Computed values

With harmonic transition-state theory on r2SCAN+rVV10//rev-vdW-DF2, we obtain for the reaction Ru(Me-amd)2(CO)2* → Ru(Me-amd)(CO)2* + Me-amd* on Ru(10-15) precovered with 5.9 O per nm² (1.69 nm² cell, Me-amd: N,N'-dimethylacetamidinate) (remark: the same calculation in rev-vdW-DF2 missed its lab check on clean surfaces' barriers; the layer rearranges into a higher form than its reference, and a lower one may exist; the search may have missed a lower arrangement of the layer; may be too fast, as any rise to the separated fragments isn't counted) a log10 k$_f$(200 °C) in s⁻¹ of 12.3, a log10 k$_f$(300 °C) in s⁻¹ of 12.3, a log10 k$_f$(400 °C) in s⁻¹ of 12.4 and a log10 of the reactive sticking probability at 300 °C, assuming no blocking by the layer of 0.0.

Calculations on Rh(acac)(CO)$_2$(ads) → Rh(CO)$_2$(ads) + acac(ads) on Rh(111) at a precoverage of 15.9 Zn nm⁻² (1.57 nm² cell, acac: acetylacetonate) with rev-vdW-DF2 (remark: this method missed its lab check on clean surfaces' barriers; the saddle is mainly another motion than the bond's breaking) yield an E$_a$ from the adsorbed reactant of 0.20 eV and an E$_a$,app (from the gas-phase reactant) of -0.66 eV.